Within PBEsol, La4Mn3FeSi4 (space group Pmm2) (-1.5% biaxial strain in the (001) plane) is found to have a largest La–ligand distance in the first coordination shell of 3.419 Å and a lattice strain Δd/d0 of the (001) planes of 2.252 %.
Within PBEsol, LaScS3 (space group Pnma) ((010) in-plane biaxial strain of -1.5%) is found to have a largest La–ligand distance in the first coordination shell of 3.314 Å and a lattice strain Δd/d0 of the (010) planes of 1.243 %.
LaGaO3 (space group Imma) ((010) in-plane biaxial strain of +0.75%) was studied in PBEsol, where its largest La–ligand distance in the first coordination shell equals 2.500 Å and its lattice strain Δd/d0 of the (010) planes equals -0.685 %.
LaMnCo (space group Imma) ((001) in-plane biaxial strain of +1.5%) was studied in PBE, where its largest La–ligand distance in the first coordination shell equals 3.361 Å and its lattice strain Δd/d0 of the (001) planes equals -1.714 %.